With r2SCAN, we obtain for orthorhombic LiGaS$_{2}$ an electronic permittivity by r2SCAN of 4.54. Calculations on Ag1 Cu1 In2 S8 Sn2 (Imm2) with r2SCAN yield an electronic permittivity by r2SCAN of 8.22. Calculations on the zirconium tin oxide Zr$_{3}$SnO$_{8}$ (P-1) with r2SCAN yield an electronic permittivity by r2SCAN of 4.71. With r2SCAN, we obtain for Ba3Sr4O7 (Immm) an electronic permittivity by r2SCAN of 3.70. With r2SCAN, we obtain for the bismuth scandium oxide BiScO$_{4}$ (P2/c) an electronic permittivity by r2SCAN of 5.42. With r2SCAN, we obtain for NiAs-type BaO an electronic permittivity by r2SCAN of 4.18. Experimentally, BaO (Fm-3m) has an electronic permittivity of 4 (298 K). With r2SCAN, we obtain for O4 Y2 (C2/m) an electronic permittivity by r2SCAN of 3.88. With r2SCAN, we obtain for tetragonal GeS$_{2}$ (I-42d) an electronic permittivity by r2SCAN of 5.53. Calculations on CaZn2Te3 (Cc) with r2SCAN yield an electronic permittivity by r2SCAN of 6.43. Calculations on the mercury zinc selenide HgZnSe$_{2}$ (I-42d) with r2SCAN yield an electronic permittivity by r2SCAN of 9.10. With r2SCAN, we obtain for the lithium tin selenide Li$_{4}$Sn$_{3}$Se$_{8}$ (R-3m) an electronic permittivity by r2SCAN of 7.19. With r2SCAN, we obtain for the yttrium sulfide YS$_{2}$ (C2/m) an electronic permittivity by r2SCAN of 6.21. Calculations on monoclinic GeAs with r2SCAN yield an electronic permittivity by r2SCAN of 12.49. Calculations on the mercury beryllium sulfide Hg$_{3}$BeS$_{4}$ (I-42m) with r2SCAN yield an electronic permittivity by r2SCAN of 7.93. With r2SCAN, we obtain for F2 O2 S1 (P4$_{1}$2$_{1}$2) an electronic permittivity by r2SCAN of 1.96. With r2SCAN, we obtain for USb2O6 (C2/m) an electronic permittivity by r2SCAN of 5.26. Calculations on the copper gallium aluminum sulfide Cu$_{2}$GaAlS$_{4}$ (I-4) with r2SCAN yield an electronic permittivity by r2SCAN of 6.54. Calculations on Cu8Ga7AlO16 (P1) with r2SCAN yield an electronic permittivity by r2SCAN of 5.91. With r2SCAN, we obtain for the lithium lutetium chloride Li$_{3}$LuCl$_{6}$ (C2) an electronic permittivity by r2SCAN of 2.83. Calculations on the sodium copper hafnium selenide NaCuHf$_{2}$Se$_{5}$ (Cmcm) with r2SCAN yield an electronic permittivity by r2SCAN of 8.45. Calculations on the potassium zirconium oxide K$_{4}$ZrO$_{4}$ (P-1) with r2SCAN yield an electronic permittivity by r2SCAN of 2.67. Calculations on Al2 P1 Sb1 (I-42d) with r2SCAN yield an electronic permittivity by r2SCAN of 9.05. With r2SCAN, we obtain for Cu2CdGeTe2Se2 (C2) an electronic permittivity by r2SCAN of 13.68. With r2SCAN, we obtain for triclinic Y17BiIr6O36 (yttrium bismuth iridium oxide) (P1) an electronic permittivity by r2SCAN of 4.69.